First-principles data

- adsorbate-free Mo (110) facet, surface Mo atom (bonded to 10 Mo, and to 4 C of the adsorbate; 0.2 Å above the adsorbate-free surface's top heavy atom) beside intact adsorbed CpH, coverage = 0.89/nm2: r2SCAN+rVV10 shortest Mo–Mo bond 2.75 angstrom, longest Mo-Mo bond distance 3.22 angstrom, smallest r(Mo–C) to the adsorbed species 2.24 angstrom, max. Mo-C bond length (substrate-adsorbate) 2.35 angstrom